aqueous conversion of [LaF(H2O)8]²⁺ (capped square antiprismatic, singlet) to [LaF(H2O)7]²⁺ (dodecahedral, singlet), water in the balanced reaction taken as liquid
functional: ωB97M-V/SMD//B3LYP-D4 with no outer waters
remark: not checked against measurements
standard Gibbs free energy change at 25 °C: -4.6 kJ mol⁻¹

aqueous conversion of [CeCl(OH)(H2O)6]²⁺ (dodecahedral, singlet) to [CeCl(OH)(H2O)7]²⁺ (capped square antiprismatic, singlet), water in the balanced reaction taken as liquid
functional: ωB97M-V/SMD//B3LYP-D4 with no outer waters
remark: not checked against measurements
standard Gibbs free energy change at 25 °C: 14.3 kJ mol⁻¹